Relaxed structures from a DFT study of BF3 adsorbed on fluorinated β-Ga2O3(010), with 2.9 terminal F and 8.7 bridging F per nm²

They can include metastable forms and reference structures, such as a clean host or a free molecule. Learned potentials proposed many of the starting structures, and made any amorphous part.

A slab (BF35Ga48O56), relaxed in r2SCAN+rVV10 with the first 48 atoms held:
140
Lattice="11.595 0 0 -2.9132 11.8541 0 0 0 27" pbc="T T F"
F 0.421 1.846 5.002
F 6.207 1.847 5.006
F 2.45 10.017 5.001
F 8.243 10.016 5
F 1.438 5.93 5.186
F 7.235 5.929 5.186
F 4.337 5.929 5.371
F 10.134 5.93 5.371
Ga 0.072 5.023 6.224
Ga 5.868 5.022 6.224
Ga 2.802 6.839 6.224
Ga 8.6 6.838 6.224
F 1.545 0.019 6.572
F 7.342 0.02 6.572
Ga 1.179 1.976 6.566
Ga 6.975 1.976 6.567
O 1.456 3.825 6.609
F 4.438 3.794 6.647
O 7.253 3.825 6.608
F 10.237 3.793 6.646
O 1.418 8.035 6.608
O 7.216 8.034 6.609
F -1.565 8.067 6.646
F 4.232 8.066 6.645
Ga 1.692 9.885 6.566
Ga 7.489 9.884 6.566
F 1.327 11.842 6.574
F 7.125 11.844 6.573
O 0.003 5.939 7.832
O 2.871 5.923 7.832
O 5.801 5.938 7.832
O 8.669 5.922 7.832
O 2.711 2.022 7.922
O 8.508 2.022 7.923
Ga 2.882 4.02 7.894
Ga 8.68 4.019 7.893
Ga -0.009 7.841 7.893
Ga 5.79 7.84 7.894
O 0.161 9.838 7.921
O 5.959 9.839 7.92
Ga 4.268 1.071 8.055
Ga 10.066 1.071 8.054
O 0.104 1.823 8.086
O 5.9 1.823 8.087
O 2.77 10.037 8.085
O 8.567 10.038 8.085
Ga -1.396 10.79 8.053
Ga 4.402 10.79 8.053
Ga -0.032 4.847 9.322
Ga 5.761 4.85 9.324
Ga 2.909 7.01 9.322
Ga 8.698 7.012 9.318
O 4.157 3.965 9.375
O 9.957 3.97 9.375
O -1.289 7.889 9.366
O 4.513 7.889 9.374
O 1.536 3.841 9.475
O 7.336 3.851 9.469
O 1.334 8.013 9.465
O 7.13 8.014 9.467
O 4.266 0.062 9.589
O 10.055 0.066 9.586
Ga 1.343 1.846 9.569
Ga 7.138 1.861 9.562
Ga 1.53 10.007 9.561
Ga 7.33 10.009 9.557
O -1.387 11.788 9.604
O 4.402 11.803 9.586
Ga 2.985 4.064 10.896
Ga 8.782 4.08 10.89
O 0.066 5.87 10.867
O 5.863 5.872 10.864
O 2.81 5.979 10.856
O 8.606 5.992 10.86
Ga -0.112 7.784 10.864
Ga 5.686 7.787 10.893
O 2.79 2.079 10.997
O 8.586 2.094 10.986
O 0.079 9.772 10.997
O 5.875 9.779 10.974
Ga 4.365 1.082 11.133
Ga 10.156 1.087 11.128
O 0.184 1.935 11.094
O 5.966 1.969 11.081
O 2.704 9.898 11.074
O 8.496 9.909 11.064
Ga 4.307 10.784 11.129
Ga -1.495 10.789 11.175
O 4.221 4.129 12.375
O 10.022 4.126 12.368
Ga 0.064 4.856 12.4
Ga 5.856 4.873 12.406
Ga 2.841 6.978 12.393
Ga 8.595 7.004 12.391
O -1.355 7.738 12.354
O 4.457 7.743 12.373
O 1.613 3.908 12.543
O 7.413 3.919 12.536
O 1.279 7.931 12.495
O 7.046 7.952 12.516
Ga 7.214 9.96 12.546
O 7.246 0.015 12.621
O 10.096 0.006 12.613
Ga 1.442 1.879 12.594
Ga 7.24 1.917 12.564
Ga 1.436 9.951 12.556
O 1.412 11.845 12.621
O -1.438 11.827 12.707
F 8.783 9.727 13.693
F 5.683 2.141 13.806
F -0.121 2.159 13.79
Ga -0.211 7.89 13.789
F 2.98 9.713 13.797
O 5.795 9.758 13.837
O 2.878 2.112 13.853
O 8.662 2.12 13.854
Ga 3.145 3.955 13.891
Ga 8.941 3.963 13.884
F 2.757 5.917 13.884
F 8.598 5.93 13.876
F 0.074 5.982 13.898
F 5.903 5.953 13.889
Ga 5.54 7.912 13.899
O 0.04 9.701 13.88
Ga 4.257 0.906 14.231
Ga 10.035 0.912 14.23
Ga 4.405 10.946 14.229
Ga -1.399 10.884 14.354
F 11.489 0.033 15.078
F 2.872 11.85 15.076
F 2.933 -0.001 15.27
F 8.641 0.012 15.266
F 9.73 4.137 15.431
F 4.702 7.776 15.422
F 3.9 4.112 15.454
F -1.077 7.662 15.451
F 8.298 8.217 15.806
F -1.662 9.852 16.028
B -2.074 8.473 16.304
F -1.829 8.178 17.571

A slab (BF35Ga48O56), relaxed in r2SCAN+rVV10 with the first 48 atoms held:
140
Lattice="11.595 0 0 -2.9132 11.8541 0 0 0 27" pbc="T T F"
F 0.421 1.846 5.002
F 6.207 1.847 5.006
F 2.45 10.017 5.001
F 8.243 10.016 5
F 1.438 5.93 5.186
F 7.235 5.929 5.186
F 4.337 5.929 5.371
F 10.134 5.93 5.371
Ga 0.072 5.023 6.224
Ga 5.868 5.022 6.224
Ga 2.802 6.839 6.224
Ga 8.6 6.838 6.224
F 1.545 0.019 6.572
F 7.342 0.02 6.572
Ga 1.179 1.976 6.566
Ga 6.975 1.976 6.567
O 1.456 3.825 6.609
F 4.438 3.794 6.647
O 7.253 3.825 6.608
F 10.237 3.793 6.646
O 1.418 8.035 6.608
O 7.216 8.034 6.609
F -1.565 8.067 6.646
F 4.232 8.066 6.645
Ga 1.692 9.885 6.566
Ga 7.489 9.884 6.566
F 1.327 11.842 6.574
F 7.125 11.844 6.573
O 0.003 5.939 7.832
O 2.871 5.923 7.832
O 5.801 5.938 7.832
O 8.669 5.922 7.832
O 2.711 2.022 7.922
O 8.508 2.022 7.923
Ga 2.882 4.02 7.894
Ga 8.68 4.019 7.893
Ga -0.009 7.841 7.893
Ga 5.79 7.84 7.894
O 0.161 9.838 7.921
O 5.959 9.839 7.92
Ga 4.268 1.071 8.055
Ga 10.066 1.071 8.054
O 0.104 1.823 8.086
O 5.9 1.823 8.087
O 2.77 10.037 8.085
O 8.567 10.038 8.085
Ga -1.396 10.79 8.053
Ga 4.402 10.79 8.053
Ga -0.037 4.85 9.324
Ga 5.766 4.846 9.322
Ga 2.901 7.013 9.318
Ga 8.707 7.009 9.322
O 4.159 3.97 9.376
O 9.955 3.965 9.375
O -1.285 7.889 9.374
O 4.51 7.889 9.366
O 7.334 3.841 9.475
O 1.538 3.852 9.469
O 1.333 8.014 9.467
O 7.132 8.013 9.465
O 4.258 0.066 9.586
O 10.063 0.063 9.589
Ga 7.141 1.846 9.569
Ga 1.341 1.861 9.562
Ga 1.532 10.008 9.557
Ga 7.328 10.008 9.561
O -1.395 11.803 9.586
O 4.41 11.788 9.604
Ga 2.985 4.081 10.89
Ga 8.783 4.064 10.895
O 0.066 5.871 10.864
O 5.863 5.87 10.868
O 2.809 5.992 10.86
O 8.607 5.978 10.856
Ga -0.111 7.787 10.893
Ga 5.686 7.784 10.864
O 2.789 2.094 10.986
O 8.588 2.079 10.997
O 0.077 9.779 10.975
O 5.876 9.773 10.997
Ga 4.359 1.087 11.128
Ga 10.162 1.082 11.133
O 5.981 1.935 11.094
O 0.169 1.969 11.081
O 2.698 9.908 11.064
O 8.501 9.899 11.074
Ga -1.49 10.784 11.129
Ga 4.303 10.788 11.175
O 4.224 4.126 12.369
O 10.018 4.129 12.375
Ga 0.059 4.873 12.406
Ga 5.861 4.856 12.401
Ga 2.798 7.005 12.391
Ga 8.638 6.977 12.392
O -1.341 7.743 12.371
O 4.442 7.739 12.354
O 1.615 3.92 12.537
O 7.41 3.908 12.545
O 7.077 7.931 12.494
O 1.248 7.952 12.516
Ga 1.416 9.96 12.546
O 1.449 0.014 12.621
O 4.299 0.006 12.613
Ga 1.443 1.916 12.564
Ga 7.239 1.879 12.595
Ga 7.233 9.951 12.555
O 7.21 11.845 12.62
O 4.359 11.826 12.708
F 2.985 9.726 13.695
F -0.114 2.141 13.806
F 5.676 2.159 13.791
Ga 5.587 7.891 13.789
F 8.778 9.712 13.796
O -0.002 9.757 13.838
O 2.864 2.12 13.854
O 8.675 2.111 13.853
Ga 3.142 3.963 13.884
Ga 8.942 3.955 13.891
F 2.8 5.931 13.876
F 8.553 5.917 13.884
F 0.105 5.954 13.889
F 5.871 5.983 13.899
Ga -0.259 7.912 13.897
O 5.838 9.7 13.88
Ga 4.237 0.912 14.23
Ga 10.054 0.906 14.231
Ga -1.393 10.946 14.229
Ga 4.399 10.883 14.355
F 5.691 0.032 15.078
F 8.67 11.849 15.076
F 2.844 0.012 15.266
F 8.732 -0.001 15.27
F 3.929 4.138 15.432
F -1.1 7.777 15.42
F 9.697 4.112 15.454
F 4.722 7.665 15.452
F 2.505 8.222 15.819
F 4.14 9.856 16.03
B 3.73 8.478 16.311
F 3.983 8.184 17.576
